First-principles data

## Li4HfZrO6 (C2)
MACE-MPA-0 (machine-learned potential) results
formation energy: -2.89 eV/atom